Calculated properties

## am-InGaZnO₄, In atom (neighbours O at 2.15, 2.16, 2.20, 2.21, 2.26 and 2.35 Å; nearest metal Zn at 3.16 Å; 5.27 Å from the defect) at an O vacancy (charge +1; the missing O was bonded to 2 In and 2 Zn; nearest metals Zn at 1.9 Å, In at 2.1 Å, In at 2.4 Å, Ga at 3.0 Å and Zn at 3.4 Å)
LAK on r2SCAN geometries results
remark: a learned potential made the glass; it may ionize in a larger cell; this form is never the stable one in HSE06
integrated s spin density within the atom's PAW sphere: 0.002 electrons
p-electron spin moment of the atom within its PAW sphere: 0.000 electrons
n_d↑ − n_d↓ in the atom's PAW sphere: 0.000 electrons